{"formula": "bare Mo(110)", "case": "reaction [C4H9S]* + HfCl4 → Cl* + [C4H9S]HfCl3* at a full inhibitor layer of butanethiol (bound by BuSH → C4H9S* + ½ H2; 5.9 per nm²), less one molecule per cell,, 1.54 nm² cell", "xc": "rev-vdW-DF2//r²SCAN+rVV10", "remark": "not checked against measurements; the top may be a constrained point on the way into the layer", "apparent barrier (transition state vs. separated reactants) [eV]": 1.47}
{"formula": "amorphous InGaZnO_x (In/Ga/Zn molar ratio 1/2/1)", "case": "O atom (bonded to 2 In and 1 Ga; 3.74 Å from the defect) at an O vacancy (charge 0; the missing O was bonded to 1 In and 2 Ga; nearest metals Ga at 1.4 Å, In at 1.7 Å, Ga at 2.9 Å, Zn at 3.3 Å and Ga at 3.4 Å)", "xc": "r2SCAN", "remark": "such values missed their lab check; a learned potential made the glass", "¹⁷O quadrupole coupling constant (C_Q) [MHz]": 7.11, "quadrupolar asymmetry parameter ηQ": 0.37}